Calculated properties

compound & space group & case & method & remark & result \\
\hline
Sn4AuK3 & Pmmn & pressurized to 3 GPa & M06-SX & - & computed smallest valence-to-conduction band gap at the same k-point 0.831 eV \\
SnPbSeTe & P4mm & -1.5% uniaxial deformation along [001] & DFT (PBEsol) & doubtful & ΔE vs. the undeformed cell 1.827 meV per atom \\
ZnCuPdLa & R3m & - & hybrid DFT (HSE06) & - & electronic density of states near the Fermi level (within about 0.2 eV) 0.471 states/eV per atom; mean Fermi velocity ⟨v_F⟩ 6.001 10⁵ m/s \\
Ga2Co4FeMn & R3m & under biaxial strain of +3.6% in the (11-20) plane & DFT (r2SCAN) & - & cell volume per atom 12.1 Å³ per atom \\